Calculated properties

Li2TlSb (space group Fm-3m) by r²SCAN → total magnetic moment per atom 0.00 Bohr magnetons per atom
lithium zinc aluminum oxide (Li₂ZnAl₂O₅) (space group P2₁) by r²SCAN → total magnetic moment per atom 0.00 Bohr magnetons per atom
LaAsS (space group Pnma) by r²SCAN → total magnetic moment per atom 0.00 Bohr magnetons per atom
barium aluminum telluride (BaAl₂Te₄) (space group P4/nbm) by r2SCAN+rVV10 → total magnetic moment per atom 0.00 Bohr magnetons per atom
strontium lead iodide (SrPbI₄) (space group Pmc2₁) by r2SCAN+rVV10 → total magnetic moment per atom 0.00 Bohr magnetons per atom
Ag2S (space group Cmcm) by HSE06 → total magnetic moment per atom 0.00 Bohr magnetons per atom
cesium nickel sulfide (Cs₂Ni₃S₄) (space group P6₃/mmc) by r²SCAN → total magnetic moment per atom 0.00 Bohr magnetons per atom
ordered Mg₀.₅Zn₀.₅As₂ (space group F222) by r²SCAN → total magnetic moment per atom 0.00 Bohr magnetons per atom
silver scandium indium sulfide (Ag₂ScInS₄) (space group R3̄m) by r2SCAN+rVV10 → total magnetic moment per atom 0.00 Bohr magnetons per atom
alpha-tantalum oxyphosphate by r²SCAN → total magnetic moment per atom 0.00 Bohr magnetons per atom
barium actinium platinum oxide (BaAc₂PtO₅) (space group Pnma) by r²SCAN → total magnetic moment per atom 0.00 Bohr magnetons per atom
SbAsSe3 (space group R3m) by r²SCAN → total magnetic moment per atom 0.00 Bohr magnetons per atom
Cd₂ZnSi₂O₇ (space group P4̄2₁m) by r²SCAN → total magnetic moment per atom 0.00 Bohr magnetons per atom
cesium rhodium germanide (CsRh₂Ge₂) (space group I4/mmm) by r2SCAN+rVV10 → total magnetic moment per atom 0.00 Bohr magnetons per atom
RbBS2 (space group R3m) by r2SCAN+rVV10 → total magnetic moment per atom 0.00 Bohr magnetons per atom
Ca2NdAlO5 (space group P4mm) by r²SCAN (remark: 4f moments left out) → total magnetic moment per atom 0.00 Bohr magnetons per atom
rock-salt ZnO (space group Fm-3m) by GGA-PBEsol → total magnetic moment per atom 0.00 Bohr magnetons per atom; vs observed: ZnO (P63mc): saturation moment per atom 0.0045 μB (298 K, defect-induced, 480 nm sputtered oxygen-tuned film; thicker films diamagnetic, SQUID magnetometry)
Na₄B₂O₅ (space group C2/c) by r²SCAN → total magnetic moment per atom 0.00 Bohr magnetons per atom
lanthanum iron rhodium oxide (La₂FeRhO₆) (space group R3̄) by r2SCAN+U → total magnetic moment per atom 0.00 Bohr magnetons per atom
TlMoO₃(IO₃) (space group Pna2₁) by r²SCAN → total magnetic moment per atom 0.00 Bohr magnetons per atom
tin iridium selenide (SnIr₂Se₃) (space group Pm) by r2SCAN+rVV10 → total magnetic moment per atom 0.00 Bohr magnetons per atom
Cs₂Mg(SeO₃)₂ (space group R3̄m) by r2SCAN+rVV10 → total magnetic moment per atom 0.00 Bohr magnetons per atom
Sb₃AsO₂S₄ (space group P2₁) by r2SCAN+D4 → total magnetic moment per atom 0.00 Bohr magnetons per atom
LiSiC2 (space group P-3m1) by r²SCAN → total magnetic moment per atom 0.00 Bohr magnetons per atom